Simulation summary

Within HSE06 hybrid DFT, Al₅P₂As₃ (R3m, No. 160) is found to have a computed band gap of 2.09 eV.

Within HSE06@PBE, Zn₃CdMg₂O₆ (P3m1, No. 156) (+1% equibiaxial strain in (11-20)) is found to have a computed band gap of 2.70 eV.

Within r2SCAN meta-GGA, Sc3C2Br (P-3m1) is found to have a computed band gap of 0.86 eV.

Within PBE0@PBE, AgLaSTe (P2₁/c, No. 14) (+1.6% equibiaxial strain in (010)) is found to have a computed band gap of 2.19 eV.

Within DFT-LDA, rocksalt ZrC is found to have a computed band gap of 0.00 eV.

Within DFT (PBEsol), WTeMo₂O₁₂ (Cm, No. 8) (-0.5% equibiaxial strain in (001)) is found to have a computed band gap of 0.89 eV.

rhombohedral MoS₂ (external pressure of 0.5 GPa) was studied in DFT-LDA, where its computed band gap equals 0.65 eV.

Within HSEsol, Ba2SnTiO6 (Pmm2) is found to have a computed band gap of 3.72 eV.

Within DFT-LDA, WMo2 (P-3m1) (+0.5% biaxial strain in the (0001) plane) is found to have a computed band gap of 0.00 eV.

Within DFT (PBEsol), RbVO2 (P4/mmm) is found to have a computed band gap of 0.00 eV.

CaCdCo4O8 (F-43m) (at 5 GPa) was studied in DFT (PBE) (remark: doubtful), where its computed band gap equals 0.59 eV.

Within DFT-LDA, Ti2SiGe (Pmmm) (+1.12% shear strain between [001] and [010]) is found to have a computed band gap of 0.00 eV.